{"formula": "clean Mo(110)", "case": "reaction MoO2(acac)2 → C10H13MoO6* + H* (by C-H scission; MoO2(acac)2 = bis(acetylacetonato)dioxomolybdenum) at a full inhibitor layer of acetic acid (bound by AcOH → C2H3O* + O* + ½ H2; 3.9 per nm²), A = 1.54 nm² per cell", "xc": "r2SCAN+rVV10", "Bader atomic charge of the Mo atom taking part in the reaction, at the transition state [e]": 0.68, "Bader atomic charge of the C atom taking part in the reaction, at the transition state [e]": -0.20, "Bader atomic charge of the H atom taking part in the reaction, at the transition state [e]": -0.15}